B2GP-PLYP-D3(BJ)//ωB97X-D3(BJ) gives the gas-phase dissociative ionization e⁻ + WF3Cl → WF3⁺ + Cl + 2 e⁻ (remark: not checked against measurements; a ground state's spin is unsure) a 0 K thermochemical limit for the reaction of 12.32 eV.

ωB97M-V//ωB97X-D3(BJ) gives gaseous RhCl(PF3) (name: chloro(trifluorophosphine)rhodium) (remark: a ground state's spin is unsure) a positive-ion energy change on relaxing from the neutral's geometry of -1.15 eV and an E(anion//anion) − E(anion//neutral) of -0.34 eV.

DFT-PBEsol gives rutile-structured TiO₂ with 2 scandium substituted for titanium and 1 missing oxygen atom per 8 formula units (pseudomorphic (101) film on MoO₂, lowest-energy arrangement identified, space group P1, parent rutile axes, single-domain constant-strain response at 0 K) (remark: the same calculation in r2SCAN+rVV10 missed its lab check; undoped rutile TiO2 comes out much too soft) a large-signal out-of-plane permittivity over ±1 MV/cm of 39.4, an out-of-plane induced polarization at 1 MV/cm (stiffer sense) of 3.37 μC cm⁻² and an out-of-plane energy storage density at 1 MV/cm (stiffer polarity) of 1.67 J/cm³.

DFT (r2SCAN) predicts that an O atom (bonded to 1 In and 2 Ga; 2.76 Å from the defect) at interstitial H (charge -1; as a hydroxyl; nearest metals Zn at 2.7 Å, In at 2.7 Å, Ga at 3.0 Å, Ga at 3.1 Å and In at 3.2 Å) in a-InGaZnO₄ (low density, 5.24 g/cc) (remark: such values missed their lab check; a learned potential made the glass; metals trap two of the electrons, and in HSE06 such forms are almost never as stable as charge +1; includes a lasting rearrangement of the glass) has an electric quadrupole coupling constant C_Q of the O-17 nucleus of 4.12 MHz and an EFG asymmetry parameter η of 0.62.

hybrid DFT (HSE06) predicts that the vanadium interstitial in diamond cubic Si (space group No. 227) (charge +2, spin 3/2, about Td symmetry, nucleus: Si with 4 Si at 2.35 to 2.36 Å, 5.96 Å from the atom with the most spin, mean of 12 alike) (remark: the isotropic part lacks core polarization) has a ²⁹Si isotropic hf coupling (A_xx + A_yy + A_zz)/3 of -0.95 MHz and a b(²⁹Si) (A∥ = a + 2b) of -0.15 MHz.

DFT (r2SCAN) gives o-HfO₂ (Pca2₁, polar) (film orientation (111), biaxial strain -2%, domain state: single, tensor axes: 1 = long axis, 3 = P direction from the fluorite reference) (remark: not checked against measurements) a piezoelectric strain coefficient d33,f of a clamped thin film, normal to the film plane of -2.71 pm/V.

harmonic transition-state theory on r2SCAN+rVV10//rev-vdW-DF2 predicts that the reaction Al(N(CH3)2)(EtCp)* → Al(N(CH3)2)* + (EtCp)* on Al/Co-terminated CoAl(110) (remark: the same calculation in rev-vdW-DF2 missed its lab check on barriers; the program warned about an electronic state; the slab's lower magnetic state isn't used) has a 200 °C forward rate constant, log10(k/s⁻¹) of 7.6, a 300 °C forward rate constant, log10(k/s⁻¹) of 8.8, a 400 °C forward rate constant, log10(k/s⁻¹) of 9.6 and a log10 k_b (s⁻¹ per site, unit coverages) at 300 °C of 7.2.

LAK on r2SCAN geometries predicts that an O atom (bonded to 2 In and 2 Ga; to 2 In and 1 Ga without the defect; 2.67 Å from the defect) at interstitial H (charge -1; as a hydroxyl; nearest metals Ga at 2.4 Å, In at 2.6 Å, Zn at 2.7 Å, In at 2.7 Å and In at 2.9 Å) in amorphous In-Ga-Zn oxide (In:Ga:Zn = 3:1:2) (remark: such values missed their lab check; a learned potential made the glass; metals trap two of the electrons, and in HSE06 such forms are almost never as stable as charge +1; includes a lasting rearrangement of the glass; the sign means little, as η is near 1) has an electric quadrupole coupling constant C_Q of the O-17 nucleus of 2.96 MHz.

PBE0-D3(BJ) on r2SCAN+rVV10 geometries gives one HF molecule in phosphosilicate glass with one P to eight Si (modelled as Si32P4O74) (at one cell's bottleneck, in a ring of 8 Si, 1 P and 9 O atoms, centred 2.24 Å from the nearest atom of the undisturbed glass, closest contact H to O 1.51 Å) (remark: not checked against measurements; the glass is a bond-switching model) a permeation barrier (highest point on the lowest-barrier path through the glass, relative to the free gas) of 0.13 eV and a diffusion barrier (highest point on the lowest-barrier path through the glass, relative to the lowest-energy site) of 0.82 eV.

hybrid DFT (HSE06) predicts that boron at the magnesium position in MgO (space group No. 225) (charge 0, spin 1/2, about C3v symmetry, nucleus: Mg with 6 O at 2.03 to 2.12 Å and 1 B at 2.53 Å, 2.53 Å from the atom with the most spin, mean of 3 alike) (remark: the isotropic part lacks core polarization) has an A_iso(²⁵Mg) of -3.63 MHz and an anisotropic ²⁵Mg hyperfine coupling constant b (A∥ = a + 2b) of -0.15 MHz.

DFT (r2SCAN) predicts that Ge on Ga's site next to Li on Ga's site in wurtzite GaN (space group P63mc) (charge -1, Cs symmetry, atom: the defect's Li, with 4 N as neighbours) has a largest wavenumber from the one-atom partial Hessian (rest of the lattice frozen) of 489 1/cm, a second-highest vibrational wavenumber from the single-atom partial Hessian (all other atoms frozen) of 475 1/cm and a ν̃_E (softest axis, all other atoms fixed) of 448 1/cm.

B2GP-PLYP-D3(BJ)//ωB97X-D3(BJ) predicts that the gas-phase dissociative ionization e⁻ + FeBr(CO) → FeBr + CO⁺ + 2 e⁻ (remark: not checked against measurements; a ground state's spin is unsure) has a 0 K thermochemical limit for the reaction of 15.90 eV.

DFT (r2SCAN) predicts that P42/nmc tetragonal Hf₀.₅Zr₀.₅O₂, Y on 12.5% of cation sites, compensating O vacancies on 3.12% of O sites (epitaxial constraint: polar phase (001), biaxial strain 0%, orientation of lowest energy for this phase, 1 SQS, Hf₁₄Zr₁₄Y₄O₆₂) (remark: not checked against measurements; the tetragonal cell is distorted, and is tetragonal only on average) has a tr(ε_∞)/3 of 4.72.

hybrid DFT (HSE06) predicts that niobium at the indium position in cubic InP (space group No. 216) has a 0–0 transition energy for electron capture starting from charge state +1 of 0.81 eV, a relaxation energy for electron capture in charge state +1 of 0.16 eV, a mean phonon energy ħω for electron capture at q = +1 of 30 meV, a S (Huang–Rhys, lower bound) for e⁻ capture at q = +1 of 5.3, a classical energy barrier to non-radiative electron capture by the defect in charge state +1 of 0.67 eV and an emission peak energy for radiative electron capture in charge state +1 of 0.65 eV.

harmonic transition-state theory on RPBE//rev-vdW-DF2 predicts that the reaction Ni(CH3N(CH2)CH2CH(CH3)O)* → Ni* + CH3N(CH2)CH2CH(CH3)O* on Ni-terminated δ-Ni2Si(100) (axes b < a < c) (remark: the barrier may be too low, as DFT didn't follow the whole path; DFT didn't follow the whole path) has a 200 °C forward rate constant, log10(k/s⁻¹) of 3.7, a 300 °C forward rate constant, log10(k/s⁻¹) of 5.3, a 400 °C forward rate constant, log10(k/s⁻¹) of 6.5 and a log10 k_b (s⁻¹ per site, unit coverages) at 300 °C of 3.9.

r2SCAN molecular dynamics predicts that one impact of a neutral 4 eV Xe atom on bare Pt(111) slab (incidence angle 45° from the surface normal, impact parameters 1.37 and 0.74 Å to two top-layer Pt atoms, slab at 0 K, depth measured from the topmost host atom, positive inward) (remark: one trajectory, not a mean) has a total kinetic energy of the slab atoms after 142.3 fs of 0.32 eV, a total kinetic energy of the slab atoms after 172.3 fs of 0.87 eV, a total kinetic energy of the slab atoms after 244.3 fs of 0.53 eV, a total kinetic energy of the slab atoms after 280.3 fs of 0.56 eV, a total kinetic energy of the slab atoms after 316.3 fs of 0.72 eV and a total kinetic energy of the slab atoms after 388.3 fs of 0.68 eV.

HSE06-D3(BJ)//r2SCAN+rVV10 predicts that the reaction In* + 3 HCl(g) + 2 PMe3(g) → In vacancy holding 3 H + InCl3(PMe3)2(g) at a top In atom (originally bonded to 5 O) on clean In₂O₃(111) surface of the bixbyite phase (simulation cell with a 1.78 nm² cross-section parallel to the surface) (remark: not checked against measurements) has an overall reaction energy per atom removed of -4.09 eV.

r2SCAN ΔSCF on r2SCAN+rVV10 geometries predicts that a Si atom (in SiH; bonded to H, and to 3 W of the surface) of reacted SiH4 (split into SiH3 (on W) and H (on W)) on bare W(110) (coverage 0.88 per nm²) (remark: its lab check passed, but had no case like this; other products may be lower) has a Si 2p3/2 BE (vs. E_F, one-point calibration to experiment) of 99.73 eV.

transition-state theory on HSE06-D3(BJ)//r2SCAN+rVV10 with a CCSD(T) cluster correction predicts that the reaction H* + Cl* → HCl(g) (recombinative desorption) at neighbouring atoms of two dimers in one row (Si-H and Ge-Cl) on H/Si(001)-(2×1), H-covered everywhere but the reaction site (cell cross-section 2.36 nm² parallel to the surface) (remark: r2SCAN+rVV10 missed its lab check on barriers; a lower path may exist; the saddle may be that of another motion) has a log k (base 10, s⁻¹), 400 °C of -5.8, a log k (base 10, s⁻¹), 600 °C of -1.1, a log k (base 10, s⁻¹), 800 °C of 1.8 and a log k (base 10, s⁻¹), 1000 °C of 3.9.

ωB97M-V//ωB97X-D3(BJ) gives gaseous Ti(OMe)3 (name: trimethoxotitanium) (remark: more diffuse functions might bind the anion more) a Ti 3d weight in the excess-electron MO of the relaxed anion of 65 %, a Ti 4s weight in the excess-electron MO of the relaxed anion of 30 %, a fraction of the relaxed anion's excess-electron orbital outside the occupied free-atom shells of 4 % and an rms radius of the anion orbital holding the extra electron after geometry relaxation of 1.9 Å.

r2SCAN on r2SCAN+rVV10 geometries gives intact adsorbed Mo(CO)6 on amorphous SiO₂ surface with OH at an areal density of 4.1 nm⁻² (0.69 nm⁻² coverage) (remark: one small patch, and a learned potential made the glass; the surface is metastable, as it has a lower form) an adsorbate-induced VL shift vs. the surface before adsorption of 0.10 eV.

DFT (r2SCAN) gives a freestanding 1.86 nm thick membrane with (111) surface orientation, made of Cu (space group No. 225) (slab of 9 atomic layers, ordered O adlayer (9 atoms/nm²) on the top surface) (remark: magnetic here, unlike the bulk, perhaps spuriously; functionals differ widely on its moments) a maximum atomic magnetic moment of 0.29 Bohr magnetons, a lowest site magnetic moment (largest moment taken as positive) of 0.00 Bohr magnetons and a Σμ_i over all atoms in the 19-atom cell of 0.52 Bohr magnetons.

CCSD(T)//ωB97X-D3(BJ) gives e + MoO₂ → O + MoO+ + 2e (dissociative ionization, gas phase) (remark: not checked against measurements; some of this molecule's thresholds have a large triples correction; a ground state's spin is unsure) a 0 K thermochemical limit for the reaction of 13.89 eV.

DFT (r2SCAN) predicts that the zinc interstitial in B-Nb₂O₅ (remark: a lower state may be missing) has a number of unpaired electrons per defect of charge +2 of 0.0 and a number of unpaired electrons per defect of charge +1 of 1.